{"formula": "monoclinic AuRbSSe2", "sg": "C2/c", "xc": "HSE06", "computed band gap [eV]": 2.10}
{"formula": "cubic perovskite BaO3Pu", "xc": "r2SCAN", "crystallographic density Dx [g/cc]": 8.41, "observed": "density = 8.52 g/cm³ (cubic)"}
{"formula": "orthorhombic calcium chromium nitride Ca3CrN4", "sg": "Pbca", "xc": "r2SCAN", "number of electrons in occupied 3d states per Cr atom": 4.2, "DOS-weighted average of E − E_VBM over occupied Cr 3d states [eV]": -3.28, "number of electrons in occupied 2p states per N atom": 4.4, "DOS-weighted average of E − E_VBM over occupied N 2p states [eV]": -1.99}
{"formula": "monoclinic zinc manganese chloride ZnMn5Cl12", "sg": "C2/m", "xc": "r²SCAN+U+rVV10", "a-axis hole mass mh,a [m₀]": 1.9, "b-axis hole effective mass [m₀]": 1.9}